First-principles data

| Formula | Space group | Functional | net magnetic moment μ [μ_B/atom] |
|---|---|---|---|
| UNiB4 | I4/mmm, No. 139 | r2SCAN | 0.00 |